1. pair of bare Ru(0001) and, as its reference, amorphous SiO2 with 4.1 OH/nm², initial uptake of RuO4 with no inhibitor, precursor at 10 Pa: transition-state theory on optB88-vdW//r2SCAN+rVV10 (no better than guessing on published processes) (remark: r2SCAN+rVV10 missed its lab check on sticking probabilities; first steps on ideal surfaces, not a film's selectivity; one patch of a glass that a learned potential made; the limits are for a further step that takes 1 s or no time; the slab has a lower form; this approach missed its lab check on selectivity; uptake on Ru(0001) may be too high) lower limit of log_10[R_uptake(Ru(0001))/R_uptake(SiO2)] at 150 °C 10.1, lower limit of log_10[R_uptake(Ru(0001))/R_uptake(SiO2)] at 250 °C 9.0, lower limit of log_10[R_uptake(Ru(0001))/R_uptake(SiO2)] at 350 °C 8.2, upper limit of the common logarithm of the uptake rate on Ru(0001) divided by that on SiO2, 150 °C 22.2, upper limit of the common logarithm of the uptake rate on Ru(0001) divided by that on SiO2, 250 °C 21.1, upper limit of the common logarithm of the uptake rate on Ru(0001) divided by that on SiO2, 350 °C 20.3